First-principles data

Task: estimate the r2SCAN+U result for BiZn2FeTi2(PO4)6 [R3] (gap: own, wavelength: 589, thickness: 500).
Answer: computed optical absorption edge minus bandgap 0.07 eV, computed Kane energy parameter of the lowest vertical band-to-band transition 0.04 eV, refractive index at 589 nm 2.05 and birefringence at 589 nm 0.035